Calculated properties

At the DFT (PBEsol) level, tetragonal CoRu (space group P4/nmm) shows a Drude plasma energy ħω_p along the c axis of 6.584 eV, a direction-averaged ρλ of 4.249 10⁻¹⁶ Ω m², a (ρλ)_ab of 3.783 10⁻¹⁶ Ω m² and an out-of-plane (c-axis) ρλ product of 5.639 10⁻¹⁶ Ω m².